| Formula | Case | Functional | Remark | Result |
|---|---|---|---|---|
| α-cristobalite SiO2(101) slab with 4.9 single Si–OH groups per square nanometer of surface | reaction O-SiH2(NMe2)* + NH3 → O-SiH2(NH2)* + HNMe2 (co-reactant's ligand exchange; following O-H* + SiH2(NMe2)2 → O-SiH2(NMe2)* + HNMe2; the grafted Si is bonded to one O of the surface), 1.63 nm² cell | HSE06-D3(BJ)//r2SCAN+rVV10 | not checked against measurements | reactant E_ad (negative for exothermic adsorption) -0.65 eV; E(separated products) − E(separated reactants) 0.09 eV; E_rxn at the preferred site among those considered (non-interacting reactants to non-interacting products) 0.00 eV; ΔE_rxn from separated reactants to products still adsorbed on the surface -0.38 eV; energy of desorption of the volatile reaction product 0.47 eV |
| H-terminated Si(100)-(2×1) (one H per dimer atom) | etch step (*Si)2(*SiH)Si• + SF6(g) → (*Si)2(*SiH)SiF + SF5(g) (the dangling bond taking F from SF6), 1.18 nm² cell | rev-vdW-DF2//r2SCAN+rVV10 | not checked against measurements | initial-state adsorption energy E_ad (negative for binding) -0.22 eV; E(separated products) − E(separated reactants) -1.65 eV; E(adsorbed products) − E(separated reactants) -1.96 eV; E_des of the gaseous product 0.31 eV |